When Li2MgPaS4 in I-4m2 is calculated with r²SCAN, the cohesive energy is 4.58 eV/atom and the density is 4.16 g/cm³.
We ran r2SCAN+rVV10 on Cs4U3S10 in Cmcm and found that its cohesive energy is 4.66 eV/atom and its density is 5.03 g/cm³.
We ran r2SCAN+rVV10 on CsNpCl6 in P-1 and found that its cohesive energy is 3.76 eV/atom and its density is 4.00 g/cm³.
We ran r²SCAN on Cs2KNp2O7 in P21 and found that its cohesive energy is 5.37 eV/atom and its density is 6.67 g/cm³.